DFT results

Zn2SnGeO6 (space group R3), +1.5% biaxial strain in the (0001) plane by LDA -> conduction-band effective mass 0.20 mₑ